DFT results

Within ωB97M-V//ωB97X-D3(BJ), gaseous ZrCl(OiPr) (name: chloro(isopropoxo)zirconium) (remark: not checked against measurements; a ground state's spin is unsure) is found to have an IE_ad of 6.25 eV.
gaseous Al(tBu)2 (name: bis(tert-butyl)aluminium) was studied in r2SCAN-D4//ωB97X-D3(BJ), where its IE_ad equals 5.95 eV.
gaseous IO (name: iodine monoxide) was studied in r2SCAN-D4//ωB97X-D3(BJ), where its IE_ad equals 9.63 eV.
Within r2SCAN-D4//ωB97X-D3(BJ), gaseous GeF2Cl2 (name: dichlorodifluorogermane) (remark: not checked against measurements) is found to have an IE_ad of 11.80 eV, an electron affinity at the fixed neutral geometry of 0.41 eV, an adiabatic electron affinity E_ea of 2.01 eV and a negative-ion vertical detachment energy of 3.67 eV.
gaseous WCl4(SMe2) (name: tetrachloro(dimethyl sulfide)tungsten) was studied in ωB97M-V//ωB97X-D3(BJ) (remark: not checked against measurements), where its IE_ad equals 7.66 eV.
gaseous SiH3(CF3) (name: (trifluoromethyl)silane) was studied in CCSD(T)//ωB97X-D3(BJ) (remark: not checked against measurements; the ion is at best metastable), where its IE_ad equals 10.96 eV and its negative-ion vertical detachment energy equals 1.31 eV.
Within r2SCAN-D4//ωB97X-D3(BJ), gaseous PtI4 (name: platinum tetraiodide) (remark: not checked against measurements) is found to have a first adiabatic ionization energy (cation relaxes to a rearranged structure) of 8.73 eV and an adiabatic electron affinity E_ea of 3.99 eV.
Within CCSD(T)//ωB97X-D3(BJ), gaseous GaH2Br (name: bromodihydridogallium) (remark: not checked against measurements) is found to have an IE_ad of 10.19 eV, an electron affinity at the fixed neutral geometry of 0.29 eV, an adiabatic electron affinity E_ea of 0.80 eV and a negative-ion vertical detachment energy of 1.76 eV.